Calculated properties

* HfRhSn (P-62m, #189), crystal structure from r2SCAN: r²SCAN with spin–orbit coupling + Boltzmann transport with a constant relaxation time (remark: the same calculation in r2SCAN missed its lab check on Hall coefficients for a constant mean free path; so anisotropic that a polycrystal's value can lie far from the mean; numerically unsure, as it hardly conducts in one direction) initial slope dρ_H/dB of the ordinary Hall resistivity for B ∥ a at 295 K (negative if electron-like) 5.95 ×10⁻¹⁰ m³/C, low-field ordinary R_H (295 K, H ∥ c) -28.5 ×10⁻¹⁰ m³/C, orientationally averaged weak-field ordinary Hall coefficient at 295 K -5.54 ×10⁻¹⁰ m³/C
* Lu2CoGa8 (P4/mmm, #123), crystal structure from r2SCAN: r²SCAN + Boltzmann transport with a constant mean free path (remark: this method missed its lab check; so anisotropic that a polycrystal's value can lie far from the mean) initial slope dρ_H/dB of the ordinary Hall resistivity for B ∥ a at 295 K (negative if electron-like) -2.68 ×10⁻¹⁰ m³/C, low-field ordinary R_H (295 K, H ∥ c) -3.26 ×10⁻¹⁰ m³/C, orientationally averaged weak-field ordinary Hall coefficient at 295 K -2.87 ×10⁻¹⁰ m³/C
* Ca3Ni4Ga4 (I-43m, #217), crystal structure from r2SCAN: PBEsol + Boltzmann transport with a constant mean free path (remark: the same calculation in r2SCAN missed its lab check) ordinary R_H at 295 K (low-field limit, negative if electron-like) -3.82 ×10⁻¹⁰ m³/C
* YNi2B2C (I4/mmm, #139), crystal structure from r2SCAN: LAK + Boltzmann transport with a constant mean free path (remark: the same calculation in r2SCAN missed its lab check) initial slope dρ_H/dB of the ordinary Hall resistivity for B ∥ a at 295 K (negative if electron-like) -2.76 ×10⁻¹⁰ m³/C, low-field ordinary R_H (295 K, H ∥ c) -2.27 ×10⁻¹⁰ m³/C, orientationally averaged weak-field ordinary Hall coefficient at 295 K -2.60 ×10⁻¹⁰ m³/C
* Zr5Sb4 (P63/mcm, #193), crystal structure from r2SCAN: HSE06 + Boltzmann transport with a constant relaxation time (remark: the same calculation in r2SCAN missed its lab check on Hall coefficients for a constant mean free path; the mean Hall coefficient's sign depends on the scattering that is assumed; so anisotropic that a polycrystal's value can lie far from the mean) initial slope dρ_H/dB of the ordinary Hall resistivity for B ∥ a at 295 K (negative if electron-like) -9.76 ×10⁻¹⁰ m³/C, low-field ordinary R_H (295 K, H ∥ c) 8.33 ×10⁻¹⁰ m³/C, orientationally averaged weak-field ordinary Hall coefficient at 295 K -3.73 ×10⁻¹⁰ m³/C
* YPt2B (P6222, #180), crystal structure from r2SCAN: r²SCAN with spin–orbit coupling + Boltzmann transport with a constant mean free path (remark: the same calculation in r2SCAN missed its lab check; the mean Hall coefficient's sign depends on the scattering that is assumed) initial slope dρ_H/dB of the ordinary Hall resistivity for B ∥ a at 295 K (negative if electron-like) 12.7 ×10⁻¹⁰ m³/C, low-field ordinary R_H (295 K, H ∥ c) -11.1 ×10⁻¹⁰ m³/C, orientationally averaged weak-field ordinary Hall coefficient at 295 K 4.73 ×10⁻¹⁰ m³/C
* Heusler Au2ZrIn (Fm-3m, #225), crystal structure from r2SCAN: PBEsol + Boltzmann transport with a constant mean free path (remark: the same calculation in r2SCAN missed its lab check) ordinary R_H at 295 K (low-field limit, negative if electron-like) -4.43 ×10⁻¹⁰ m³/C
* LaNiBN (P4/nmm, #129), crystal structure from r2SCAN: r²SCAN + Boltzmann transport with a constant relaxation time (remark: this method missed its lab check on Hall coefficients for a constant mean free path) initial slope dρ_H/dB of the ordinary Hall resistivity for B ∥ a at 295 K (negative if electron-like) -2.10 ×10⁻¹⁰ m³/C, low-field ordinary R_H (295 K, H ∥ c) -0.594 ×10⁻¹⁰ m³/C, orientationally averaged weak-field ordinary Hall coefficient at 295 K -1.60 ×10⁻¹⁰ m³/C
* K6ZnBi5 (Pmmn, #59), at the r2SCAN equilibrium geometry, lattice constants ordered a < c < b: PBEsol + Boltzmann transport with a constant relaxation time (remark: the same calculation in r2SCAN missed its lab check on Hall coefficients for a constant mean free path; without dispersion, so weakly bound layers or chains may lie too far apart; its Fermi surface is small, so slight doping could change this greatly; the mean Hall coefficient's sign depends on the scattering that is assumed; so anisotropic that a polycrystal's value can lie far from the mean; numerically unsure, as it hardly conducts in one direction) initial slope dρ_H/dB of the ordinary Hall resistivity for B ∥ a at 295 K (negative if electron-like) -834 ×10⁻¹⁰ m³/C, ordinary Hall coefficient for B ∥ b and ω_cτ ≪ 1 at 295 K (R_H < 0 for electrons) -35.3 ×10⁻¹⁰ m³/C, low-field ordinary R_H (295 K, H ∥ c) -16.3 ×10⁻¹⁰ m³/C, orientationally averaged weak-field ordinary Hall coefficient at 295 K -295 ×10⁻¹⁰ m³/C
* CaPtGe2 (Immm, #71), r2SCAN-relaxed structure, a < b < c: PBEsol + Boltzmann transport with a constant relaxation time (remark: the same calculation in r2SCAN missed its lab check on Hall coefficients for a constant mean free path; a component's sign depends on the scattering that is assumed; so anisotropic that a polycrystal's value can lie far from the mean) initial slope dρ_H/dB of the ordinary Hall resistivity for B ∥ a at 295 K (negative if electron-like) -3.78 ×10⁻¹⁰ m³/C, ordinary Hall coefficient for B ∥ b and ω_cτ ≪ 1 at 295 K (R_H < 0 for electrons) 1.97 ×10⁻¹⁰ m³/C, low-field ordinary R_H (295 K, H ∥ c) 0.394 ×10⁻¹⁰ m³/C, orientationally averaged weak-field ordinary Hall coefficient at 295 K -0.473 ×10⁻¹⁰ m³/C
* Zr3O (R32, #155), crystal structure from r2SCAN: r²SCAN + Boltzmann transport with a constant relaxation time (remark: this method missed its lab check on Hall coefficients for a constant mean free path; so anisotropic that a polycrystal's value can lie far from the mean) initial slope dρ_H/dB of the ordinary Hall resistivity for B ∥ a at 295 K (negative if electron-like) -10.1 ×10⁻¹⁰ m³/C, low-field ordinary R_H (295 K, H ∥ c) 2.32 ×10⁻¹⁰ m³/C, orientationally averaged weak-field ordinary Hall coefficient at 295 K -5.99 ×10⁻¹⁰ m³/C
* SrAu3Al2 (Pnma, #62), relaxed using the r2SCAN functional, b the shortest axis and a the longest: r²SCAN + Boltzmann transport with a constant mean free path (remark: this method missed its lab check; a component's sign depends on the scattering that is assumed; the bands' parts of the mean Hall coefficient nearly cancel, so unequal scattering could change even its sign) initial slope dρ_H/dB of the ordinary Hall resistivity for B ∥ a at 295 K (negative if electron-like) -1.21 ×10⁻¹⁰ m³/C, ordinary Hall coefficient for B ∥ b and ω_cτ ≪ 1 at 295 K (R_H < 0 for electrons) -5.58 ×10⁻¹⁰ m³/C, low-field ordinary R_H (295 K, H ∥ c) -5.51 ×10⁻¹⁰ m³/C, orientationally averaged weak-field ordinary Hall coefficient at 295 K -4.10 ×10⁻¹⁰ m³/C
* Zr5Ni4Al (P4/m, #83), crystal structure from r2SCAN: r²SCAN with spin–orbit coupling + Boltzmann transport with a constant relaxation time (remark: the same calculation in r2SCAN missed its lab check on Hall coefficients for a constant mean free path) initial slope dρ_H/dB of the ordinary Hall resistivity for B ∥ a at 295 K (negative if electron-like) 2.91 ×10⁻¹⁰ m³/C, low-field ordinary R_H (295 K, H ∥ c) 3.94 ×10⁻¹⁰ m³/C, orientationally averaged weak-field ordinary Hall coefficient at 295 K 3.25 ×10⁻¹⁰ m³/C
* Ni3Sn2 (Pnma), r2SCAN structure, axes b < a < c: r²SCAN + Boltzmann transport with a constant mean free path (remark: this method missed its lab check; the bands' parts of the mean Hall coefficient nearly cancel, so unequal scattering could change even its sign) initial slope dρ_H/dB of the ordinary Hall resistivity for B ∥ a at 295 K (negative if electron-like) 1.16 ×10⁻¹⁰ m³/C, ordinary Hall coefficient for B ∥ b and ω_cτ ≪ 1 at 295 K (R_H < 0 for electrons) 2.81 ×10⁻¹⁰ m³/C, low-field ordinary R_H (295 K, H ∥ c) 0.027 ×10⁻¹⁰ m³/C, orientationally averaged weak-field ordinary Hall coefficient at 295 K 1.33 ×10⁻¹⁰ m³/C
* CaRh2Ge2 (I4/mmm, #139), crystal structure from r2SCAN: PBEsol + Boltzmann transport with a constant mean free path (remark: the same calculation in r2SCAN missed its lab check; the mean Hall coefficient's sign depends on the scattering that is assumed) initial slope dρ_H/dB of the ordinary Hall resistivity for B ∥ a at 295 K (negative if electron-like) 2.28 ×10⁻¹⁰ m³/C, low-field ordinary R_H (295 K, H ∥ c) -6.53 ×10⁻¹⁰ m³/C, orientationally averaged weak-field ordinary Hall coefficient at 295 K -0.656 ×10⁻¹⁰ m³/C
* beta-Sr2GeN2, r2SCAN-relaxed structure, a < b < c: r²SCAN with spin–orbit coupling + Boltzmann transport with a constant relaxation time (remark: the same calculation in r2SCAN missed its lab check on Hall coefficients for a constant mean free path; its Fermi surface is small, so slight doping could change this greatly; the mean Hall coefficient's sign depends on the scattering that is assumed; so anisotropic that a polycrystal's value can lie far from the mean) initial slope dρ_H/dB of the ordinary Hall resistivity for B ∥ a at 295 K (negative if electron-like) 269 ×10⁻¹⁰ m³/C, ordinary Hall coefficient for B ∥ b and ω_cτ ≪ 1 at 295 K (R_H < 0 for electrons) 32.5 ×10⁻¹⁰ m³/C, low-field ordinary R_H (295 K, H ∥ c) -131 ×10⁻¹⁰ m³/C, orientationally averaged weak-field ordinary Hall coefficient at 295 K 56.8 ×10⁻¹⁰ m³/C
* ScCd3 (P63/mmc, #194), crystal structure from r2SCAN: LAK + Boltzmann transport with a constant mean free path (remark: the same calculation in r2SCAN missed its lab check; the mean Hall coefficient's sign depends on the scattering that is assumed) initial slope dρ_H/dB of the ordinary Hall resistivity for B ∥ a at 295 K (negative if electron-like) -1.50 ×10⁻¹⁰ m³/C, low-field ordinary R_H (295 K, H ∥ c) 6.95 ×10⁻¹⁰ m³/C, orientationally averaged weak-field ordinary Hall coefficient at 295 K 1.32 ×10⁻¹⁰ m³/C
* B2 TiFe, crystal structure from r2SCAN: r²SCAN + Boltzmann transport with a constant mean free path (remark: this method missed its lab check; the bands' parts of the mean Hall coefficient nearly cancel, so unequal scattering could change even its sign) ordinary R_H at 295 K (low-field limit, negative if electron-like) 3.31 ×10⁻¹⁰ m³/C
* hexagonal MoP, crystal structure from r2SCAN: LAK + Boltzmann transport with a constant relaxation time (remark: the same calculation in r2SCAN missed its lab check on Hall coefficients for a constant mean free path; the mean Hall coefficient's sign depends on the scattering that is assumed) initial slope dρ_H/dB of the ordinary Hall resistivity for B ∥ a at 295 K (negative if electron-like) 1.04 ×10⁻¹⁰ m³/C, low-field ordinary R_H (295 K, H ∥ c) -3.41 ×10⁻¹⁰ m³/C, orientationally averaged weak-field ordinary Hall coefficient at 295 K -0.445 ×10⁻¹⁰ m³/C
* Ca2SnGe2 (P4/mbm, #127), crystal structure from r2SCAN: HSE06 + Boltzmann transport with a constant relaxation time (remark: the same calculation in r2SCAN missed its lab check on Hall coefficients for a constant mean free path) initial slope dρ_H/dB of the ordinary Hall resistivity for B ∥ a at 295 K (negative if electron-like) -0.570 ×10⁻¹⁰ m³/C, low-field ordinary R_H (295 K, H ∥ c) 5.42 ×10⁻¹⁰ m³/C, orientationally averaged weak-field ordinary Hall coefficient at 295 K 1.43 ×10⁻¹⁰ m³/C
* LaRhIn (P-62m, #189), crystal structure from r2SCAN: PBEsol + Boltzmann transport with a constant mean free path (remark: the same calculation in r2SCAN missed its lab check; a component's sign depends on the scattering that is assumed) initial slope dρ_H/dB of the ordinary Hall resistivity for B ∥ a at 295 K (negative if electron-like) -1.44 ×10⁻¹⁰ m³/C, low-field ordinary R_H (295 K, H ∥ c) 1.73 ×10⁻¹⁰ m³/C, orientationally averaged weak-field ordinary Hall coefficient at 295 K -0.381 ×10⁻¹⁰ m³/C
* SrNi2Ge (P63/mmc, #194), crystal structure from r2SCAN: HSE06 + Boltzmann transport with a constant relaxation time (remark: the same calculation in r2SCAN missed its lab check on Hall coefficients for a constant mean free path; so anisotropic that a polycrystal's value can lie far from the mean) initial slope dρ_H/dB of the ordinary Hall resistivity for B ∥ a at 295 K (negative if electron-like) -1.05 ×10⁻¹⁰ m³/C, low-field ordinary R_H (295 K, H ∥ c) 1.07 ×10⁻¹⁰ m³/C, orientationally averaged weak-field ordinary Hall coefficient at 295 K -0.344 ×10⁻¹⁰ m³/C
* TlMo6S8 (R-3, #148), crystal structure from r2SCAN: HSE06 + Boltzmann transport with a constant relaxation time (remark: the same calculation in r2SCAN missed its lab check on Hall coefficients for a constant mean free path) initial slope dρ_H/dB of the ordinary Hall resistivity for B ∥ a at 295 K (negative if electron-like) -19.9 ×10⁻¹⁰ m³/C, low-field ordinary R_H (295 K, H ∥ c) -12.0 ×10⁻¹⁰ m³/C, orientationally averaged weak-field ordinary Hall coefficient at 295 K -17.3 ×10⁻¹⁰ m³/C
* Heusler Ni2HfSn, crystal structure from r2SCAN: PBEsol + Boltzmann transport with a constant mean free path (remark: the same calculation in r2SCAN missed its lab check) ordinary R_H at 295 K (low-field limit, negative if electron-like) 3.09 ×10⁻¹⁰ m³/C